Calculated properties

With r²SCAN, we obtain for orthorhombic ZrGeO4 (space group Cmmm) an ε(0) of 23.3.
Calculations on monoclinic Li2ZnSnSe2Te2 (space group C2) with GGA-PBEsol (remark: doubtful) yield an ε(0) of 10.6.